Computed values

Task: estimate the r2SCAN result for vacancy-assisted beryllium migration in TiSi (Pnma) (on Si's site, paired with a vacancy of Si, axes b < c < a, rich limits set by the pure elements or spontaneous vacancies, ignoring other compounds) (remark: this method missed its lab check; diffusion in real samples may be far faster).
Answer: Ea for diffusion, equilibrium cv, Ti-rich 4.11 eV and Ea for diffusion, equilibrium cv, Si-rich 5.72 eV

Task: estimate the RPBE on r2SCAN geometries result for vacancy-assisted gallium migration in Ta2N (P-31m) (on Ta's site, paired with a vacancy of Ta, rich limits set by the pure elements or spontaneous vacancies, ignoring other compounds) (remark: the same calculation in r2SCAN missed its lab check; diffusion in real samples may be far faster).
Answer: Ea for diffusion, equilibrium cv, Ta-rich 5.26 eV and Ea for diffusion, equilibrium cv, N-rich 4.09 eV

Q: What does r2SCAN give for vacancy-assisted zirconium migration in Ru2Al3 (I4/mmm) (starting from Zr on Ru's site and a vacancy of Ru, whose lowest pair has Zr moved to Al's site, rich limits set by the pure elements or spontaneous vacancies, ignoring other compounds) (remark: this method missed its lab check; diffusion in real samples may be far faster)?
A: The Ea for diffusion, equilibrium cv, Ru-rich is 5.42 eV and the Ea for diffusion, equilibrium cv, Al-rich is 3.51 eV.

Q: What does RPBE on r2SCAN geometries give for vacancy-assisted gallium migration in Mo3Al (Pm-3n) (starting from Ga on Mo's site and a vacancy of Mo, whose lowest pair has Ga moved to Al's site, rich limits set by the pure elements or spontaneous vacancies, ignoring other compounds) (remark: the same calculation in r2SCAN missed its lab check; an upper bound; diffusion in real samples may be far faster)?
A: The Ea for diffusion, equilibrium cv, Mo-rich is 5.15 eV and the Ea for diffusion, equilibrium cv, Al-rich is 4.85 eV.

Q: What does RPBE on r2SCAN geometries give for vacancy-assisted osmium migration in Ni2Al3 (P-3m1) (on Ni's site, paired with a vacancy of Ni, rich limits set by the pure elements or spontaneous vacancies, ignoring other compounds) (remark: the same calculation in r2SCAN missed its lab check; diffusion in real samples may be far faster)?
A: The Ea for diffusion, equilibrium cv, Ni-rich is 4.63 eV and the Ea for diffusion, equilibrium cv, Al-rich is 3.14 eV.

Task: estimate the PBEsol on r2SCAN geometries result for vacancy-assisted tin migration in Hf (P63/mmc) (on Hf's site, paired with a vacancy of Hf) (remark: the same calculation in r2SCAN missed its lab check on differences between solutes).
Answer: intrinsic diffusion activation energy (equilibrium vacancies) 3.17 eV and activation energy for diffusion with a frozen-in vacancy concentration 0.81 eV

Q: What does PBEsol on r2SCAN geometries give for vacancy-assisted rhodium migration in OsAl (Pm-3m) (on Os's site, paired with a vacancy of Os, rich limits set by the pure elements or spontaneous vacancies, ignoring other compounds) (remark: the same calculation in r2SCAN missed its lab check; diffusion in real samples may be far faster)?
A: The Ea for diffusion, equilibrium cv, Os-rich is 4.38 eV and the Ea for diffusion, equilibrium cv, Al-rich is 3.67 eV.

Q: What does r2SCAN give for vacancy-assisted hafnium migration in AuAl2 (Fm-3m) (on Al's site, paired with a vacancy of Al, rich limits set by the pure elements or spontaneous vacancies, ignoring other compounds) (remark: this method missed its lab check; diffusion in real samples may be far faster)?
A: The Ea for diffusion, equilibrium cv, Au-rich is 2.16 eV and the Ea for diffusion, equilibrium cv, Al-rich is 2.89 eV.

Task: estimate the optB86b-vdW on r2SCAN geometries result for Rh migration by the vacancy mechanism in Ta2AlC (P63/mmc) (on Al's site, paired with a vacancy of Al) (remark: the same calculation in r2SCAN missed its lab check; diffusion in real samples may be far faster).
Answer: activation energy of diffusion with equilibrium vacancies, referenced to bulk Al 3.77 eV

Task: estimate the PBEsol on r2SCAN geometries result for vacancy-assisted osmium migration in HfC (Fm-3m) (on Hf's site, paired with a vacancy of Hf, rich limits set by the pure elements or spontaneous vacancies, ignoring other compounds) (remark: the same calculation in r2SCAN missed its lab check; a lower path may be missing; diffusion in real samples may be far faster).
Answer: Ea for diffusion, equilibrium cv, Hf-rich 12.38 eV and Ea for diffusion, equilibrium cv, C-rich 11.17 eV

Task: estimate the r2SCAN result for vacancy-assisted chromium migration in ZrB2 (P6/mmm) (on Zr's site, paired with a vacancy of Zr, rich limits set by the pure elements or spontaneous vacancies, ignoring other compounds) (remark: this method missed its lab check; may not be converged with the cell's size; diffusion in real samples may be far faster).
Answer: Ea for diffusion, equilibrium cv, Zr-rich 10.23 eV and Ea for diffusion, equilibrium cv, B-rich 7.03 eV

Task: estimate the r2SCAN result for vacancy-assisted rhodium migration in RuSi (Pm-3m) (on Ru's site, paired with a vacancy of Ru, rich limits set by the pure elements or spontaneous vacancies, ignoring other compounds) (remark: this method missed its lab check; an upper bound; sensitive to the numerical settings; diffusion in real samples may be far faster).
Answer: Ea for diffusion, equilibrium cv, Ru-rich 4.99 eV and Ea for diffusion, equilibrium cv, Si-rich 4.72 eV

Task: estimate the r2SCAN result for In migration by the vacancy mechanism in VN (P-6m2) (on V's site, paired with a vacancy of V, rich limits set by the pure elements or spontaneous vacancies, ignoring other compounds) (remark: this method missed its lab check; a structure wasn't relaxed in its final electronic state; diffusion in real samples may be far faster).
Answer: Ea for diffusion, equilibrium cv, V-rich 6.38 eV and Ea for diffusion, equilibrium cv, N-rich 3.67 eV

Task: estimate the optB86b-vdW on r2SCAN geometries result for Sb migration by the vacancy mechanism in RhSi (Pnma) (on Si's site, paired with a vacancy of Si, axes b < a < c, rich limits set by the pure elements or spontaneous vacancies, ignoring other compounds) (remark: the same calculation in r2SCAN missed its lab check; diffusion in real samples may be far faster).
Answer: Ea for diffusion, equilibrium cv, Rh-rich 2.60 eV and Ea for diffusion, equilibrium cv, Si-rich 4.17 eV

Task: estimate the PBEsol on r2SCAN geometries result for vacancy-assisted rhenium migration in Ti2AlN (P63/mmc) (on Al's site, paired with a vacancy of Al) (remark: the same calculation in r2SCAN missed its lab check; diffusion in real samples may be far faster).
Answer: activation energy of diffusion with equilibrium vacancies, referenced to bulk Al 4.24 eV

Task: estimate the r2SCAN result for vacancy-assisted vanadium migration in NiAl (Pm-3m) (on Ni's site, paired with a vacancy of Ni, rich limits set by the pure elements or spontaneous vacancies, ignoring other compounds) (remark: this method missed its lab check; an upper bound; diffusion in real samples may be far faster).
Answer: Ea for diffusion, equilibrium cv, Ni-rich 3.84 eV and Ea for diffusion, equilibrium cv, Al-rich 2.78 eV

Q: What does r2SCAN give for vacancy-assisted silicon migration in TaN (P-62m) (on Ta's site, paired with a vacancy of Ta, rich limits set by the pure elements or spontaneous vacancies, ignoring other compounds) (remark: this method missed its lab check; may not be converged with the cell's size; diffusion in real samples may be far faster)?
A: The Ea for diffusion, equilibrium cv, Ta-rich is 7.00 eV and the Ea for diffusion, equilibrium cv, N-rich is 4.30 eV.

Q: What does optB86b-vdW on r2SCAN geometries give for vacancy-assisted antimony migration in Mo3Si (Pm-3n) (on Mo's site, paired with a vacancy of Mo, rich limits set by the pure elements or spontaneous vacancies, ignoring other compounds) (remark: the same calculation in r2SCAN missed its lab check; an upper bound; diffusion in real samples may be far faster)?
A: The Ea for diffusion, equilibrium cv, Mo-rich is 3.47 eV and the Ea for diffusion, equilibrium cv, Si-rich is 3.06 eV.

Q: What does RPBE on r2SCAN geometries give for Ir migration by the vacancy mechanism in WSi2 (I4/mmm) (starting from Ir on Si's site and a vacancy of Si, whose lowest pair has Ir moved to W's site, rich limits set by the pure elements or spontaneous vacancies, ignoring other compounds) (remark: the same calculation in r2SCAN missed its lab check; may not be converged with the cell's size; an upper bound; sensitive to the numerical settings; diffusion in real samples may be far faster)?
A: The Ea for diffusion, equilibrium cv, W-rich is 1.66 eV and the Ea for diffusion, equilibrium cv, Si-rich is 2.11 eV.

Task: estimate the RPBE on r2SCAN geometries result for vacancy-assisted potassium migration in TiSi2 (Cmcm) (on Si's site, paired with a vacancy of Si, axes a < c < b, rich limits set by the pure elements or spontaneous vacancies, ignoring other compounds) (remark: the same calculation in r2SCAN missed its lab check; diffusion in real samples may be far faster).
Answer: Ea for diffusion, equilibrium cv, Ti-rich 0.34 eV and Ea for diffusion, equilibrium cv, Si-rich 1.03 eV

Task: estimate the optB86b-vdW on r2SCAN geometries result for vacancy-assisted tin migration in ScAl (Pm-3m) (on Al's site, paired with a vacancy of Al, rich limits set by the pure elements or spontaneous vacancies, ignoring other compounds) (remark: the same calculation in r2SCAN missed its lab check; the whole cell distorts, so it may depend on the cell's size; an upper bound; diffusion in real samples may be far faster).
Answer: Ea for diffusion, equilibrium cv, Sc-rich 2.77 eV and Ea for diffusion, equilibrium cv, Al-rich 3.72 eV

Q: What does RPBE on r2SCAN geometries give for vacancy-assisted hafnium migration in Nb2N (P-31m) (on Nb's site, paired with a vacancy of Nb, rich limits set by the pure elements or spontaneous vacancies, ignoring other compounds) (remark: the same calculation in r2SCAN missed its lab check; diffusion in real samples may be far faster)?
A: The Ea for diffusion, equilibrium cv, Nb-rich is 5.64 eV and the Ea for diffusion, equilibrium cv, N-rich is 4.43 eV.

Q: What does r2SCAN give for vacancy-assisted cadmium migration in TiN (Fm-3m) (on N's site, paired with a vacancy of N, rich limits set by the pure elements or spontaneous vacancies, ignoring other compounds) (remark: this method missed its lab check; diffusion in real samples may be far faster)?
A: The Ea for diffusion, equilibrium cv, Ti-rich is 3.26 eV and the Ea for diffusion, equilibrium cv, N-rich is 5.47 eV.

Q: What does PBEsol on r2SCAN geometries give for vacancy-assisted bismuth migration in IrSi (Pnma) (on Si's site, paired with a vacancy of Si, axes b < a < c, rich limits set by the pure elements or spontaneous vacancies, ignoring other compounds) (remark: the same calculation in r2SCAN missed its lab check; an upper bound; diffusion in real samples may be far faster)?
A: The Ea for diffusion, equilibrium cv, Ir-rich is 3.09 eV and the Ea for diffusion, equilibrium cv, Si-rich is 4.55 eV.

Q: What does r2SCAN give for vacancy-assisted lanthanum migration in RuTi (Pm-3m) (starting from La on Ru's site and a vacancy of Ru, whose lowest pair has La moved to Ti's site, rich limits set by the pure elements or spontaneous vacancies, ignoring other compounds) (remark: this method missed its lab check; a structure wasn't relaxed in its final electronic state; may not be converged with the cell's size; an upper bound; diffusion in real samples may be far faster)?
A: The Ea for diffusion, equilibrium cv, Ru-rich is 6.08 eV and the Ea for diffusion, equilibrium cv, Ti-rich is 4.39 eV.

Task: estimate the r2SCAN result for vacancy-assisted iridium migration in PtAl2 (Fm-3m) (on Al's site, paired with a vacancy of Al, rich limits set by the pure elements or spontaneous vacancies, ignoring other compounds) (remark: this method missed its lab check; diffusion in real samples may be far faster).
Answer: Ea for diffusion, equilibrium cv, Pt-rich 2.35 eV and Ea for diffusion, equilibrium cv, Al-rich 3.80 eV

Task: estimate the RPBE on r2SCAN geometries result for vacancy-assisted hafnium migration in Ti5Si3 (P63/mcm) (on Ti's site, paired with a vacancy of Ti, rich limits set by the pure elements or spontaneous vacancies, ignoring other compounds) (remark: the same calculation in r2SCAN missed its lab check; a structure wasn't relaxed in its final electronic state; diffusion in real samples may be far faster).
Answer: Ea for diffusion, equilibrium cv, Ti-rich 5.38 eV and Ea for diffusion, equilibrium cv, Si-rich 4.18 eV

Q: What does RPBE on r2SCAN geometries give for vacancy-assisted antimony migration in WC (P-6m2) (on W's site, paired with a vacancy of W, rich limits set by the pure elements or spontaneous vacancies, ignoring other compounds) (remark: the same calculation in r2SCAN missed its lab check; diffusion in real samples may be far faster)?
A: The Ea for diffusion, equilibrium cv, W-rich is 9.37 eV and the Ea for diffusion, equilibrium cv, C-rich is 8.97 eV.

Task: estimate the RPBE on r2SCAN geometries result for vacancy-assisted lanthanum migration in Ni3Si (Pm-3m) (on Ni's site, paired with a vacancy of Ni, rich limits set by the pure elements or spontaneous vacancies, ignoring other compounds) (remark: the same calculation in r2SCAN missed its lab check; an upper bound; diffusion in real samples may be far faster).
Answer: Ea for diffusion, equilibrium cv, Ni-rich 1.72 eV and Ea for diffusion, equilibrium cv, Si-rich 1.15 eV

Q: What does r2SCAN give for Cu migration by the vacancy mechanism in Pd2Si (P-62m) (on Pd's site, paired with a vacancy of Pd, rich limits set by the pure elements or spontaneous vacancies, ignoring other compounds) (remark: this method missed its lab check; diffusion in real samples may be far faster)?
A: The Ea for diffusion, equilibrium cv, Pd-rich is 2.45 eV and the Ea for diffusion, equilibrium cv, Si-rich is 1.41 eV.

Task: estimate the optB86b-vdW on r2SCAN geometries result for vacancy-assisted ruthenium migration in Ti (P63/mmc) (on Ti's site, paired with a vacancy of Ti) (remark: the same calculation in r2SCAN missed its lab check on differences between solutes; a lower path may be missing).
Answer: intrinsic diffusion activation energy (equilibrium vacancies) 2.60 eV and activation energy for diffusion with a frozen-in vacancy concentration 0.42 eV

Task: estimate the r2SCAN result for vacancy-assisted rhodium migration in ZrN (Fm-3m) (on N's site, paired with a vacancy of N, rich limits set by the pure elements or spontaneous vacancies, ignoring other compounds) (remark: this method missed its lab check; diffusion in real samples may be far faster).
Answer: Ea for diffusion, equilibrium cv, Zr-rich 3.30 eV and Ea for diffusion, equilibrium cv, N-rich 5.51 eV